Calculated properties

At the LDA level, Au3Ga (Pnma) shows a density of states within about 0.4 eV of the Fermi level of 0.250 states/eV per atom.
According to LDA, TaRuSi (Pnma) has a density of states within about 0.4 eV of the Fermi level of 0.612 states/eV per atom.
According to r²SCAN, Y3Sc2SiTe5 (C2/m) has a density of states within about 0.4 eV of the Fermi level of 0.302 states/eV per atom.
At the r²SCAN level, ReSnTeS2Se (Cm) (biaxially strained by +3% in the (010) plane) shows a density of states within about 0.4 eV of the Fermi level of 0.373 states/eV per atom, an energy relative to the unstrained cell of 8.995 meV/atom and a mean in-plane stress, positive in tension of 1.754 GPa.